DFT results

| crystal | symmetry | case | theory | remark | result |
|---|---|---|---|---|---|
| ruthenium aluminide | Pm-3m, no. 221 | substitutional Bi on the Al site | PBEsol on r2SCAN geometries | not checked against measurements | solution energy of Bi relative to bulk Bi and bulk Al 2.71 eV |
| RuTi | Pm-3m, no. 221 | substitutional Zn on the Ru site, rich limits from the elemental reference phases or the onset of spontaneous vacancy formation, neglecting secondary compound phases | optB86b-vdW on r2SCAN geometries | not checked against measurements | solution energy of Zn under Ru-rich conditions, relative to bulk Zn 1.37 eV; solution energy of Zn under Ti-rich conditions, relative to bulk Zn -0.16 eV |
| MFM capacitor at V = 0 (film: Pca21 Hf0.5Zr0.5O2 (001), both electrodes: TiN (111) with N termination) | - | 8 cation planes thick, ordered alloy, rock-salt TiN strained to fit the film, abrupt single-domain model, polarization counted from cubic fluorite, with 1/2 O added and 1/2 H added for each outermost cation at its top interface, polarized toward the top interface, at the interface that the polarization points away from | r2SCAN+rVV10 | not checked against measurements; an electrode reconstructed | areal density of Zr(film)–Ti(electrode) contacts 5.0 per nm²; shortest Zr(film)–Ti(electrode) distance 3.28 angstrom; average Zr(film)–Ti(electrode) bond length 3.63 angstrom |
| intergranular diffusion of S along the Σ5 (001) twist grain boundary of fcc Rh | - | - | DFT (PBEsol) | the same calculation in r2SCAN missed its lab check | migration energy of the S–vacancy pair on Rh sites along [310] 0.97 eV; migration energy of the S–vacancy pair on Rh sites along [-130] 0.99 eV; Em(S_i) along [310], interstitial or interstitialcy 1.07 eV; Em(S_i) along [-130], interstitial or interstitialcy 1.05 eV |